Simulation summary

Formula	Case	Theory	Remark	log10 θ_mol,eq (fractional, non-reactive) at 250 °C
bare TiN(100)	tricarbonyl(trimethylenemethane)ruthenium adsorbed on a full inhibitor layer of 2,2,6,6-tetramethyl-3,5-heptanedione (enol) (bound by Hthd → C11H19O2* + ½ H2; 1.7 per nm²), 1.78 nm² cell, gas at 10 Pa	transition-state theory on rev-vdW-DF2//r2SCAN+rVV10	not checked against measurements; with estimated vibrations	-10.9
OH-terminated amorphous SiO2 (4.1 OH nm⁻²)	bis(ethylcyclopentadienyl)ruthenium adsorbed on a full inhibitor layer of octylphosphonic acid (bound by OctPO3H2 + OH* → PC8H18O3* + H2O; 4.1 per nm²), cell footprint 1.45 nm², gas pressure set to 10 Pa	transition-state theory on rev-vdW-DF2//r2SCAN+rVV10	not checked against measurements; one patch of a glass that a learned potential made; the slab has a lower form; with estimated vibrations	-9.6
OH-terminated amorphous HfO2 (6.7 OH nm⁻²)	MoOCl4 adsorbed, cell footprint 1.19 nm², gas pressure set to 10 Pa	transition-state theory on HSE06-D3(BJ)//r2SCAN+rVV10	not checked against measurements; includes a rearrangement of the surface; one patch of a glass that a learned potential made	0.0
bare copper(111)	bis(ethylcyclopentadienyl)ruthenium adsorbed on a full inhibitor layer of 1-hexene (bound by BuCHCH2 → C6H11* + ½ H2; 2.7 per nm²), cell footprint 1.48 nm², gas pressure set to 10 Pa	transition-state theory on r2SCAN+rVV10	not checked against measurements; with estimated vibrations	-6.5
bare tungsten(110)	(tert-butylimido)tris(dimethylamido)tantalum adsorbed on a full inhibitor layer of butanethiol (bound by BuSH → C4H9S* + ½ H2; 6.1 per nm²), cell footprint 1.48 nm², gas pressure set to 10 Pa	transition-state theory on r2SCAN+rVV10	not checked against measurements; with estimated vibrations	-11.1
bare Ru(0001)	tetrakis(dimethylamido)hafnium adsorbed on a full inhibitor layer of benzenethiol (bound by PhSH → C6H5S* + ½ H2; 1.9 per nm²), less one molecule per cell,, 1.57 nm² cell, gas at 10 Pa	transition-state theory on rev-vdW-DF2//r2SCAN+rVV10	not checked against measurements; the inhibitors move aside, over an unknown barrier; with estimated vibrations	0.0